WAlLaO₆ (P312, No. 149) was studied in SCAN+rVV10, where its electron effective mass equals 1.21 m_e.
Within vdW-DF2, CuCo₃Nb₂ (Ama2, No. 40) is found to have a magnetic moment of 0.18 μB/atom.
Within r2SCAN+SOC, the (110) facet of CsCl-type TlLi (d_slab = 16.9 Å) (remark: doubtful) is found to have a surface energy of 0.46 J/m2.
Within HSE06 hybrid DFT, the point defect Ni_Co (site 2 of 4) in Co₈W₂NbTa (P3m1, No. 156) (substituted fraction x = 1/24) (remark: doubtful: it includes the strain energy of another functional's geometry) is found to have a substitution energy of -0.47 eV.
HfCu8In3 (P3m1) was studied in TM, where its density of states within about 0.4 eV of the Fermi level equals 0.333 states/eV per atom.
Within PBE0, AlGa₂As₃ (P2₁, No. 4) is found to have a calculated widest gap near the Fermi level of 2.496 eV and a calculated gap between filled and empty levels of 2.496 eV.
Within HSE06 hybrid DFT, Cs₃As₂Cl₉ (P3̄m1, No. 164) is found to have a lattice constant a of 7.583 Å and a lattice constant c of 9.112 Å.
Within MACE-MPA-0 (machine-learned potential), BiCaO₃ (R3̄, No. 148) is found to have a shear modulus (Hill average) of 47.99 GPa, a Young's modulus (Hill average) of 125.1 GPa, an elastic constant C11 of 196.7 GPa, an elastic constant C12 of 97.18 GPa, an elastic constant C13 of 68.28 GPa and an elastic constant C33 of 127.3 GPa.